vdW-DF-C09 gives orthorhombic Co1 F4 Fe1 [Cmmm] (-2.4% [010] uniaxial strain) a magnetization M of 0.24 μ_B/atom.
PBEsol predicts that tetragonal Cu1 Mn1 O2 [P4/mmm] has a magnetization M of 0.00 μ_B/atom.